DFT results

ZnGa2TeS3 [P1]
functional: r²SCAN
frequency ω of the strongest infrared-active mode: 309 1/cm
intensity of the strongest IR band: 447 km/mol
summed IR intensity ΣI_IR: 2139 km/mol
frequency of the highest polar LO mode: 376 1/cm

Ba2CaCu2ZnO6 [P4/mmm]
functional: r2SCAN and HSE06
frequency ω of the strongest infrared-active mode: 574 1/cm
intensity of the strongest IR band: 2269 km/mol
summed IR intensity ΣI_IR: 6558 km/mol
frequency of the highest polar LO mode: 816 1/cm

Ge2SiO6 [C2/c]
functional: r²SCAN
frequency ω of the strongest infrared-active mode: 955 1/cm
intensity of the strongest IR band: 1682 km/mol
summed IR intensity ΣI_IR: 5894 km/mol
frequency of the highest polar LO mode: 1094 1/cm

Cu3TaTeSe3 [R3m]
functional: r²SCAN
frequency ω of the strongest infrared-active mode: 278 1/cm
intensity of the strongest IR band: 119 km/mol
summed IR intensity ΣI_IR: 177 km/mol
frequency of the highest polar LO mode: 282 1/cm

MgFeGaO4 [Imma]
functional: r2SCAN+U and HSE06
frequency ω of the strongest infrared-active mode: 351 1/cm
intensity of the strongest IR band: 1529 km/mol
summed IR intensity ΣI_IR: 4887 km/mol
frequency of the highest polar LO mode: 700 1/cm

AlCr2VO6 [R3]
functional: r2SCAN+U and HSE06
frequency ω of the strongest infrared-active mode: 530 1/cm
intensity of the strongest IR band: 2955 km/mol
summed IR intensity ΣI_IR: 9095 km/mol
frequency of the highest polar LO mode: 779 1/cm

LiScSiO4 [Pnma]
functional: r²SCAN
frequency ω of the strongest infrared-active mode: 809 1/cm
intensity of the strongest IR band: 839 km/mol
summed IR intensity ΣI_IR: 5807 km/mol
frequency of the highest polar LO mode: 1085 1/cm

MnTiTeO6 [P-31c]
functional: r2SCAN+U and HSE06
frequency ω of the strongest infrared-active mode: 319 1/cm
intensity of the strongest IR band: 2708 km/mol
summed IR intensity ΣI_IR: 8624 km/mol
frequency of the highest polar LO mode: 753 1/cm

Zn4CoO5 [P3m1]
functional: r2SCAN+U and PBEsol+U
frequency ω of the strongest infrared-active mode: 399 1/cm
intensity of the strongest IR band: 2300 km/mol
summed IR intensity ΣI_IR: 5049 km/mol
frequency of the highest polar LO mode: 567 1/cm

Mg2Ga2Se2S3 [P-3m1]
functional: r2SCAN+rVV10 and r2SCAN
frequency ω of the strongest infrared-active mode: 263 1/cm
intensity of the strongest IR band: 1419 km/mol
summed IR intensity ΣI_IR: 3177 km/mol
frequency of the highest polar LO mode: 462 1/cm

Sr2Al6O11 [Pnnm]
functional: r²SCAN
frequency ω of the strongest infrared-active mode: 785 1/cm
intensity of the strongest IR band: 808 km/mol
summed IR intensity ΣI_IR: 12596 km/mol
frequency of the highest polar LO mode: 965 1/cm

BaY4Si5O17 [P21/m]
functional: r²SCAN
frequency ω of the strongest infrared-active mode: 893 1/cm
intensity of the strongest IR band: 3142 km/mol
summed IR intensity ΣI_IR: 21881 km/mol
frequency of the highest polar LO mode: 1137 1/cm

Cd4OF6 [P42/nmc]
functional: r²SCAN
frequency ω of the strongest infrared-active mode: 230 1/cm
intensity of the strongest IR band: 879 km/mol
summed IR intensity ΣI_IR: 2647 km/mol
frequency of the highest polar LO mode: 513 1/cm

AgCrSe2 [R3m]
functional: r2SCAN and PBEsol+U
frequency ω of the strongest infrared-active mode: 250 1/cm
intensity of the strongest IR band: 443 km/mol
summed IR intensity ΣI_IR: 571 km/mol
frequency of the highest polar LO mode: 288 1/cm

PrZr2F11 [Ibam]
functional: r²SCAN
frequency ω of the strongest infrared-active mode: 473 1/cm
intensity of the strongest IR band: 1410 km/mol
summed IR intensity ΣI_IR: 6169 km/mol
frequency of the highest polar LO mode: 648 1/cm

Ba2InO3F [P4/nmm]
functional: r²SCAN
frequency ω of the strongest infrared-active mode: 259 1/cm
intensity of the strongest IR band: 1114 km/mol
summed IR intensity ΣI_IR: 3844 km/mol
frequency of the highest polar LO mode: 633 1/cm

hexagonal antiperovskite Ba3SbN
functional: r2SCAN+rVV10 and r2SCAN
frequency ω of the strongest infrared-active mode: 336 1/cm
intensity of the strongest IR band: 2382 km/mol
summed IR intensity ΣI_IR: 5000 km/mol
frequency of the highest polar LO mode: 394 1/cm

K2SnSe3 [P-1]
functional: r2SCAN+rVV10 and r2SCAN
frequency ω of the strongest infrared-active mode: 227 1/cm
intensity of the strongest IR band: 143 km/mol
summed IR intensity ΣI_IR: 728 km/mol
frequency of the highest polar LO mode: 286 1/cm

CaAgTeF [P4/nmm]
functional: r²SCAN
frequency ω of the strongest infrared-active mode: 214 1/cm
intensity of the strongest IR band: 533 km/mol
summed IR intensity ΣI_IR: 1380 km/mol
frequency of the highest polar LO mode: 385 1/cm

ZnInAsSe [R3m]
functional: r2SCAN+rVV10 and r2SCAN
frequency ω of the strongest infrared-active mode: 168 1/cm
intensity of the strongest IR band: 269 km/mol
summed IR intensity ΣI_IR: 777 km/mol
frequency of the highest polar LO mode: 254 1/cm

BaAg2SiTe3S [Cm]
functional: r2SCAN+rVV10 and r2SCAN
frequency ω of the strongest infrared-active mode: 503 1/cm
intensity of the strongest IR band: 564 km/mol
summed IR intensity ΣI_IR: 1737 km/mol
frequency of the highest polar LO mode: 520 1/cm

GeAs2O7 [P-1]
functional: r²SCAN
frequency ω of the strongest infrared-active mode: 851 1/cm
intensity of the strongest IR band: 1053 km/mol
summed IR intensity ΣI_IR: 6545 km/mol
frequency of the highest polar LO mode: 983 1/cm

Mo(PO4)F [C2/m]
functional: r2SCAN+U and HSE06
frequency ω of the strongest infrared-active mode: 959 1/cm
intensity of the strongest IR band: 2896 km/mol
summed IR intensity ΣI_IR: 8624 km/mol
frequency of the highest polar LO mode: 1238 1/cm

AgCrZrS4 [Imma]
functional: r2SCAN and PBEsol+U
frequency ω of the strongest infrared-active mode: 160 1/cm
intensity of the strongest IR band: 744 km/mol
summed IR intensity ΣI_IR: 3735 km/mol
frequency of the highest polar LO mode: 369 1/cm